Calculated properties

According to EAM (force field), intermetallic Ta₅W₄Pt (P4/mmm) has a lowest optical phonon at the zone centre (negative if imaginary) of 48.44 cm⁻¹.
According to DFT (PBEsol), Pd5AgZn4 (P4/mmm) has a lowest optical phonon at the zone centre (negative if imaginary) of 54.88 cm⁻¹.
At the DFT (PBEsol) level, intermetallic MoRu₆Al₅ (Immm) shows a lowest optical phonon at the zone centre (negative if imaginary) of 121.7 cm⁻¹.
According to DFT (PBEsol), SrRuSi₃ (strontium ruthenium silicide) (I4mm) has a lowest optical phonon at the zone centre (negative if imaginary) of 141.1 cm⁻¹.
At the MACE-MPA-0 (machine-learned potential) level, NiCu₂Si (nickel copper silicide) (I4̄m2) shows a lowest optical phonon at the zone centre (negative if imaginary) of 143.0 cm⁻¹.
According to PET-MAD-S 1.6 (machine-learned potential), Ba₂Pt₆GeAs (R3̄m) has a lowest optical phonon at the zone centre (negative if imaginary) of 44.72 cm⁻¹.
At the PET-MAD-S 1.6 (machine-learned potential) level, intermetallic SrPdIn (P6̄2m) shows a lowest optical phonon at the zone centre (negative if imaginary) of 57.82 cm⁻¹.
According to DFT (PBEsol), intermetallic HfTiCoIn (P4mm) has a lowest optical phonon at the zone centre (negative if imaginary) of 70.77 cm⁻¹.
At the r2SCAN meta-GGA level, intermetallic FeCo₃ (I4/mmm) shows a lowest optical phonon at the zone centre (negative if imaginary) of 150.4 cm⁻¹.
According to PET-OMat-S (machine-learned potential), intermetallic Mn₃Ga₄ (R3̄m) has a lowest optical phonon at the zone centre (negative if imaginary) of 81.28 cm⁻¹.
At the DFT (PBEsol) level, CrIrCo2 (Cmcm) shows a lowest optical phonon at the zone centre (negative if imaginary) of 108.7 cm⁻¹.
At the PET-OMat-S (machine-learned potential) level, intermetallic La₃InSn₃ (C2/m) shows a lowest optical phonon at the zone centre (negative if imaginary) of 31.71 cm⁻¹.
According to DFT (PBEsol), intermetallic La₄Sc (I4/mmm) has a lowest optical phonon at the zone centre (negative if imaginary) of 47.78 cm⁻¹.
At the DFT (PBEsol) level, Sc₂VC₂ (scandium vanadium carbide) (C2/c) shows a lowest optical phonon at the zone centre (negative if imaginary) of 143.7 cm⁻¹.
According to DFT (PBEsol), Hf₆AgSb₂ (hafnium silver antimonide) (P6̄2m) has a lowest optical phonon at the zone centre (negative if imaginary) of 84.19 cm⁻¹.
At the MACE-MPA-0+D3(BJ) (machine-learned potential) level, In₄Se₃S (Pm) shows a lowest optical phonon at the zone centre (negative if imaginary) of 45.87 cm⁻¹.
According to DFT (PBEsol), Zr₂Ti₂C₃ (zirconium titanium carbide) (C2/m) has a lowest optical phonon at the zone centre (negative if imaginary) of 194.1 cm⁻¹.
According to MACE-MPA-0 (machine-learned potential), Ti₂NiAs (titanium nickel arsenide) (P2₁/m) has a lowest optical phonon at the zone centre (negative if imaginary) of 96.31 cm⁻¹.
According to DFT (PBEsol), intermetallic Ba₂Sr₆Ca (C2/m) has a lowest optical phonon at the zone centre (negative if imaginary) of 36.61 cm⁻¹.
At the SevenNet-l3i5+D3(BJ) (machine-learned potential) level, Sn₃PtS₈ (tin platinum sulfide) (P2/m) shows a lowest optical phonon at the zone centre (negative if imaginary) of 47.89 cm⁻¹.
At the DFT (PBEsol) level, GaAlNAs (Pmn2₁) shows a lowest optical phonon at the zone centre (negative if imaginary) of 70.66 cm⁻¹.
According to EAM (force field), intermetallic Ag₂Cu₃ (P4/nmm) (remark: doubtful: it relaxed to a cell whose proportions differ from the given one's by over 8%) has a lowest optical phonon at the zone centre (negative if imaginary) of 45.76 cm⁻¹.
According to PET-OMat-S (machine-learned potential), intermetallic Mg₅Ni (P4/mmm) has a lowest optical phonon at the zone centre (negative if imaginary) of 94.87 cm⁻¹.
According to DFT (PBEsol), HgZn₄S₂Te₃ (R3m) has a lowest optical phonon at the zone centre (negative if imaginary) of 18.32 cm⁻¹.
At the DFT (PBEsol) level, intermetallic Hf₈Sn (I4/mmm) shows a lowest optical phonon at the zone centre (negative if imaginary) of 73.28 cm⁻¹.
At the DFT (PBEsol) level, MgCdZnSe3 (Imm2) shows a lowest optical phonon at the zone centre (negative if imaginary) of 44.94 cm⁻¹.
At the MACE-MPA-0 (machine-learned potential) level, ScFeCo₂Sb₂ (scandium iron cobalt antimonide) (Pmn2₁) shows a lowest optical phonon at the zone centre (negative if imaginary) of 71.22 cm⁻¹.
At the PET-OMat-S (machine-learned potential) level, Cd₂Zn₂S₃Te (R3m) shows a lowest optical phonon at the zone centre (negative if imaginary) of 27.44 cm⁻¹.
According to MACE-MPA-0 (machine-learned potential), BaMg₂S₃ (barium magnesium sulfide) (Immm) has a lowest optical phonon at the zone centre (negative if imaginary) of 65.84 cm⁻¹.
According to DFT (PBEsol), MgLaNO (Pca21) has a lowest optical phonon at the zone centre (negative if imaginary) of 98.91 cm⁻¹.
According to PET-OMAD-S (machine-learned potential), Ge₉C (Cm) has a lowest optical phonon at the zone centre (negative if imaginary) of 65.60 cm⁻¹.
At the DFT (PBEsol) level, intermetallic Ta₃MnRu₂ (P4/mmm) shows a lowest optical phonon at the zone centre (negative if imaginary) of 65.95 cm⁻¹.